First-principles data

compound, case, method, remark, result
"2×1-reconstructed silicon (100) surface with each dimer capped by one NH2 and one H, every NH2 at the same end along the row", "reaction N-H* + MgCp2 → N-Mg(C5H5)* + CpH (first ligand exchange), A_cell = 1.18 nm²", r²SCAN+rVV10, this method missed its lab check on barriers, activation energy from the adsorbed state 0.83 eV; barrier height measured from the separated reactants -0.10 eV; reverse barrier height measured from the adsorbed product state 0.33 eV; overall energy barrier including desorption (largest rise from any state to a subsequent one) 0.89 eV
a-SiO2 (4.1 OH/nm²) after the reaction O-H* + Mo(NtBu)2(NMe2)2 → O-Mo(NtBu)2(NMe2)* + HNMe2, "reaction Mo(NtBu)2(NMe2)* + H2 → MoH(NtBu)(NHtBu)(NMe2)*, in-plane cell area 1.45 nm²", HSE06-D3(BJ)//r²SCAN+rVV10, not checked against measurements; one patch of a glass that a learned potential made; the slab has a lower form, "activation barrier from the adsorbed state 1.47 eV; energy of the transition state with respect to the separated reactants 1.38 eV; reaction energy with the products still adsorbed and the surface annealed, referenced to the separated reactants 0.23 eV"